Simulation summary

At the DD-RSH-CAM level, phosphorus at the nitrogen position (P$_{N}$) (6-fold site) in YZn$_3$N$_3$ [P6$_3$/mmc, No. 194] (substitution level 1/18) shows a calculated max. energy gap near E$_F$ of 1.966 eV and a calculated electronic gap between occupied and empty levels of 1.966 eV.